Calculated properties

Formula & Method & Remark & Result \\
\hline
amorphous Se86Sn14 & r²SCAN+rVV10 & a learned potential made the glass & density 4.520 g/cm³; Young's modulus 13.2 GPa; mean coordination 2.31; mean bond length 2.469 Å; formation energy -0.0556 eV/atom \\
amorphous C19H30O7Si44 (ρ = 2.209 g/cm³) & r²SCAN with HSE06's shift & a learned potential made the glass; this method failed a lab check: refractive index & refractive index at 633 nm 2.632 \\
amorphous Ge29Si22Te49 & r²SCAN with HSE06's shift & a learned potential made the glass & refractive index at 1550 nm 3.961 \\
amorphous HfO2-SiO2-Al2O3 (30.1 mol% SiO2 and 3.6 mol% Al2O3, balance HfO2) & DFT (r2SCAN) & a learned potential made the glass & static dielectric constant 13.2 \\
amorphous Ga0.36In0.32Zn0.32O1.34 & r²SCAN with HSE06's shift & a learned potential made the glass & refractive index at 633 nm 2.008 \\
amorphous Si0.5S0.5 & DFT (r2SCAN) & a learned potential made the glass & static dielectric constant 7.01 \\
amorphous Ta2O5-La2O3 (40 mol% La2O3, balance Ta2O5) & r²SCAN with HSE06's shift & a learned potential made the glass & calculated Tauc gap 4.96 eV; refractive index at 633 nm 2.059 \\
amorphous HfO2-ZrO2-La2O3 (23 mol% ZrO2 and 9.3 mol% La2O3, balance HfO2) & r²SCAN with HSE06's shift & a learned potential made the glass & calculated Tauc gap 5.30 eV; refractive index at 633 nm 2.106 \\
amorphous Ta2O5-doped HfO2 (21.2 mol% Ta2O5) & r²SCAN with HSE06's shift & a learned potential made the glass & calculated Tauc gap 4.80 eV; refractive index at 633 nm 2.119 \\
ZrO$_2$-doped TiO$_2$ glass (15 mol% ZrO$_2$) & r²SCAN with HSE06's shift & a learned potential made the glass & calculated Tauc gap 4.09 eV; refractive index at 633 nm 2.407 \\
amorphous Sn0.57Zn0.43O1.57 & r²SCAN+rVV10 & a learned potential made the glass & density 6.356 g/cm³; Young's modulus 123 GPa; mean coordination of the cations 5.27; mean bond length 2.042 Å; formation energy -1.70 eV/atom \\
amorphous Hf0.8Ta0.15Zr0.05O2.075 & r²SCAN with HSE06's shift & a learned potential made the glass & calculated Tauc gap 5.15 eV; refractive index at 633 nm 2.119 \\